Calculated properties

[DFT-r2SCAN] BiPdO3 (P2_1/m, No. 11): atomic volume = 12.9 Å^3/atom
[DFT-HSE06] C26H20N2 (C2, No. 5): computed bandgap energy = 2.53 eV
[r2SCAN+rVV10] CsPaPo3 (Pm-3m, No. 221): energy separation ΔE to the next valence band = 0.00 eV
[DFT-r2SCAN] Ca3MgAl3Ge2 (P-62m, No. 189): interband imaginary permittivity ε″ at 3 eV = 15, interband imaginary permittivity ε″ at 5 eV = 4.6
[DFT-r2SCAN] Cr2MnAuN (Pmm2, No. 25): mean Bader atomic volume of chromium = 10.5 Å³, mean Bader atomic volume of manganese = 10.5 Å³, mean Bader atomic volume of gold = 23.6 Å³, mean Bader atomic volume of nitrogen = 10.0 Å³
[DFT-r2SCAN] MnPtZn (Imm2): d ln μ/d ln V of the magnetic moment μ = 0.42, bulk modulus under hydrostatic loading = 151 GPa
[DFT-HSE06] KV6O11 (P2_1, No. 4): computed minimum direct band gap = 1.61 eV
[DFT-r2SCAN] K2SiTe3O12 (R-3m, No. 166): Bader partial charge averaged over K sites = 0.91 e, Bader partial charge averaged over Si sites = 3.36 e, Bader partial charge averaged over Te sites = 3.51 e, Bader partial charge averaged over O sites = -1.31 e
[r2SCAN shifted to the HSE06 gap] Ag5VS4Cl2 (Amm2): computed optical absorption onset relative to Eg = 0.01 eV, absorption threshold for vertical transitions at α = 10 μm⁻¹ = 1.65 eV, direct contribution to the absorption coefficient at 589 nm = 26 per μm, limiting efficiency of a 0.5-micrometre-thick solar cell based on the direct absorption spectrum = 32.6 %
[DFT-r2SCAN] LaPt2In (R-3m, No. 166): g(EF) = 0.49 per eV per atom
[DFT-r2SCAN] RuSeS (Fdd2, No. 43): shear modulus = 99.8 GPa, Young's modulus E = 245 GPa, Poisson ratio = 0.23, volumetric mass density = 6.94 g/cm3, bulk modulus under hydrostatic loading = 150 GPa, Ranganathan–Ostoja-Starzewski anisotropy index = 0.49
[r2SCAN+rVV10] Ba2ScAlSe5 (Cmc2_1, No. 36): compression modulus = 43 GPa